{"formula": "chalcopyrite beryllium silicon nitride", "xc": "AFQMC on cohesion (against r²SCAN)", "auxiliary-field quantum Monte Carlo correction to the cohesive energy [eV atom⁻¹]": -0.01}
{"formula": "ZnSnN2 (zinc tin nitride)", "sg": "Pmc2_1, #26", "xc": "AFQMC on cohesion (against r²SCAN)", "auxiliary-field quantum Monte Carlo correction to the cohesive energy [eV atom⁻¹]": 0.08}
{"formula": "Ca2MgP2", "sg": "Cmc21", "xc": "AFQMC on cohesion (against r²SCAN)", "auxiliary-field quantum Monte Carlo correction to the cohesive energy [eV atom⁻¹]": -0.12}
{"formula": "Zn2OS", "sg": "I-42d, #122", "xc": "AFQMC on cohesion (against r²SCAN)", "auxiliary-field quantum Monte Carlo correction to the cohesive energy [eV atom⁻¹]": -0.01}
{"formula": "K3Ag3P2", "sg": "R-3m, #166", "xc": "AFQMC on cohesion (against r²SCAN+rVV10)", "auxiliary-field quantum Monte Carlo correction to the cohesive energy [eV atom⁻¹]": -0.19}
{"formula": "ilmenite-type calcium stannate", "xc": "AFQMC on cohesion (against r²SCAN)", "auxiliary-field quantum Monte Carlo correction to the cohesive energy [eV atom⁻¹]": -0.05}
{"formula": "BeAl2As2Te", "sg": "P3m1, #156", "xc": "AFQMC on cohesion (against r²SCAN+rVV10)", "auxiliary-field quantum Monte Carlo correction to the cohesive energy [eV atom⁻¹]": -0.15}
{"formula": "Si3PCl", "sg": "Pmn2_1, #31", "xc": "AFQMC on cohesion (against r²SCAN+rVV10)", "auxiliary-field quantum Monte Carlo correction to the cohesive energy [eV atom⁻¹]": -0.03}
{"formula": "wurtzite lithium iodide", "xc": "AFQMC on cohesion (against r²SCAN)", "auxiliary-field quantum Monte Carlo correction to the cohesive energy [eV atom⁻¹]": 0.14}
{"formula": "ZrSnO4", "sg": "Cmmm, #65", "xc": "AFQMC on cohesion (against r²SCAN)", "auxiliary-field quantum Monte Carlo correction to the cohesive energy [eV atom⁻¹]": 0.11}
{"formula": "ZrSeS", "sg": "P2_1/m, #11", "xc": "AFQMC on cohesion (against r²SCAN+rVV10)", "auxiliary-field quantum Monte Carlo correction to the cohesive energy [eV atom⁻¹]": 0.01}
{"formula": "PbF2 (lead fluoride)", "sg": "Fm-3m, #225", "xc": "AFQMC on cohesion (against r²SCAN)", "auxiliary-field quantum Monte Carlo correction to the cohesive energy [eV atom⁻¹]": 0.10}